C [Fd-3m, #227], (111) cleavage with H occupying interstitial sites on the fracture plane, H areal density 9.12 nm⁻², i.e. 1 per 2 in-plane primitive cells, uncharged cell, interlayer spacing 1.54 Å at the cut by r2SCAN (remark: the guests' form in the crystal is probably only metastable) → largest atomic magnetic moment (at a rigid opening of 2.2 Å) 0.54 μB, largest atomic magnetic moment (rigidly separated, far apart) 0.55 μB
c-BAs, substitutional Re impurity at the B site, using elemental reference phases for the atomic chemical potentials by rev-vdW-DF2 with HSE06 band edges (remark: not checked against measurements) → formation energy with Fermi level in mid gap 4.34 eV, most stable charge with Fermi level in mid gap 0.00 e
Ga on Pd's site in amorphous Pd80Si20, mean over sites by PBEsol on r²SCAN geometries (remark: not checked against measurements; a learned potential made the glass; only 1 site gave a value; sites were chosen for an easy hop of the host's atom) → binding energy to a neighbouring Pd vacancy (positive if they attract) -0.07 eV
interstitial Mn in porous organosilicate glass (SiCOH) (methyl:Si ratio 2:3), charge q = 0, average of all cells by r2SCAN (remark: the glass is a bond-switching model) → Bader charge of Mn (at the transition state of migration) 0.74 e, net spin moment (at the transition state of migration) 5 μB, distance from Mn to its nearest atom (at the transition state of migration) 1.64 Å, strain energy of the glass (at the transition state of migration) 3.25 eV
a-In-Ga-O (cation ratio In:Ga = 2:1), In atom (bonded to 5 O; 3.84 Å from the defect) at interstitial H (charge -1; as a hydroxyl; nearest metals Ga at 2.6 Å, In at 2.7 Å, In at 2.7 Å, In at 2.8 Å and Ga at 3.0 Å) by r2SCAN (remark: not checked against measurements; a learned potential made the glass; it may ionize in a larger cell; metals trap two of the electrons, and in HSE06 such forms are almost never as stable as charge +1; without the cell's charged background, about 0.2 eV higher per unit of positive charge; with the core hole its sign may differ) → initial-state In 1s binding-energy shift (relative to its element's mean in the defect-free film) 0.39 eV, initial-state In 1s binding-energy shift (relative to the same atom without the defect) -0.12 eV
Ir(111), with a quarter layer of O in fcc hollows (2×2), band of the rock of CH2 bonded to C and Ir (mixed with the skeletal bend at C bonded to three C and Ru; one mode per cell) at the reacting site after the step Ru(EtCp)2 → C14H17Ru* + H* (Ru(EtCp)2 dissociates at a C-H bond of an ethyl's CH3), 1.0 nm² cell by rev-vdW-DF2 (remark: such values missed their lab check in r2SCAN+rVV10; the product may have lower forms) → harmonic wavenumber 635 cm-1
monoclinic HfO2 [P2_1/c, #14], Sn-Sr pair (Sn_Hf–Sr_Hf), charge -1, spin 1/2, about C1 symmetry, nucleus: O with 1 Sn at 1.99 Å, 1 Hf at 2.08 Å, 1 O at 2.12 Å and 1 Sr at 2.44 Å, 2.12 Å from the atom with the most spin by r²SCAN on HSE06 geometries (remark: this charge is never the stable one) → quadrupole coupling eQVzz/h of ¹⁷O 6.33 MHz, net spin on the atom (in its Voronoi cell) 0.436 electrons
5-layer stack of InSe in AbbA BccB CaaC AbbA CaaC stacking, stacking listed bottom to top, anions in uppercase by rev-vdW-DF2 with spin-orbit coupling (remark: not checked against measurements) → computed band gap 0.50 eV
amorphous HfO2 layer between (001)-oriented TaN electrodes with an additional 4.8 oxygen atoms per square nanometre, N atom (bonded to 4 Ta at 2.02 to 2.15 Å; 2.7 Å from the defect's centre; 0.4 Å into the electrode from the electrode's outer plane) at interstitial N (1.6 Å into the amorphous HfO2 from the electrode's outer plane) in a stack by r²SCAN ΔSCF (remark: atoms' shifts narrowly missed their lab check; one small model of the interface; the stack has a lower, rebuilt form; includes a wider rearrangement of the stack) → core-level N 1s binding energy (from the Fermi level, calibrated to one measured line) 396.44 eV, core-level N 1s binding-energy shift (relative to the mean line inside the electrode without the defect) -1.59 eV
rutile GeO2, As-Ga pair (As_Ge–Ga_Ge), charge state 0 by r2SCAN → Bader charge of O (mean over 2 atoms 1.2 Å from the defect's centre) -1.24 e, Bader charge of O (mean over 4 atoms 2.4 Å from the defect's centre) -1.27 e, Bader charge of O (mean over 2 atoms 3.1 Å from the defect's centre) -1.23 e, Bader charge of O (mean over 2 atoms 3.2 Å from the defect's centre) -1.30 e, Bader charge of O (mean over 2 atoms 3.6 Å from the defect's centre) -1.29 e, Bader charge of Ge (mean over 2 atoms 4.3 Å from the defect's centre) 2.58 e
a single Cl adatom on bare TiC(100) by RPBE (remark: the same calculation in r2SCAN+rVV10 missed its lab check on barriers) → hopping diffusion barrier in the easiest direction 0.283 eV
WC [P-6m2], randomly placed F atoms on C sites, 11.8 per 100 lattice sites, or 24% of the C sites by PBEsol (remark: many defects may have changed form on relaxing) → density 15.1 g/cm³, volume change from the perfect crystal with as many sites (uncertain by 0.5 points or more) 5.3 %
the aqueous cleavage of the Si-C bond of Si(OH)2F-CH2SiH3 (a cluster model of SiC or SiCO) by HF with H3O⁺, 3 further explicit waters, etchant at 1 mol/L, its parts already together, an alternative to the lowest path found, associative path by PBE0-D3(BJ)/SMD//B3LYP-D4 (remark: this method missed its lab check) → Gibbs energy barrier at 25 °C (largest rise from the reactants or any minimum reached first) 153.4 kJ/mol
4H-SiC, Si-F pair (Si_C–F_i), quasi-cubic (k) C site, total magnetic moment 1 μB for q = +2 and 0 μB for q = +1, metastable configuration for q = +2 by r²SCAN + one-dimensional multiphonon theory with HSE06 coupling (remark: one charge is never the lowest (negative U); one charge would lose its carrier to a band; such values missed their lab check badly, and real capture can be far faster) → direct multiphonon capture cross-section at 300 K (hole capture at charge +1) 2e-20 cm²
the reaction TaCl5* → TaCl4* + Cl* on Al-terminated Al3Ta(110) precovered with 17.2 H per nm², 1.4 nm² cell by RPBE//rev-vdW-DF2 (remark: the surface itself rearranges; the search may have missed a lower arrangement of the layer; may include a further rebuilding of the surface; it binds differently on the clean surface) → energy of the transition state less that on the clean surface, both relative to the gas 0.38 eV
BiSbTe3 [P2/m, #10], substitutional O impurity at the Te site, ordered alloy, 2n, first shell of 1 Sb plus 2 Bi averaging 3.04 Å by DD-RSH-CAM → distance from the O atom to its nearest neighbour, Sb (charge 0) 2.00 Å, displacement of the O atom from the lattice site (charge 0) 1.21 Å